Calculated properties

- Pt-Cu compound PtCu (Pmc2_1), (110) surface, 11.4 Å thin film: HSE (remark: doubtful: it includes the strain energy of another functional's geometry) specific surface energy 1.8 J/m^2